Simulation summary

Crystal, System, Method, Remark, "Si 2p ΔBE due to the defect (initial state, single atom, r = 4.7 Å from the defect centre) [eV]"
amorphous SiO₂ with an orthorhombic Hf₀.₅Zr₀.₅O₂(100) overlayer, "O vacancy with 2 Al in place of Zr and Hf beside it (charge 0; 1.2 Å into the orthorhombic Hf0.5Zr0.5O2 from the interface; nearest its centre are O at 1.9 Å, O at 1.9 Å and Al at 2.0 Å) in a stack", PBEsol on HSE06 geometries, atoms' shifts narrowly missed their lab check; one small model of the interface; the alloy is an ordered stand-in, 0.04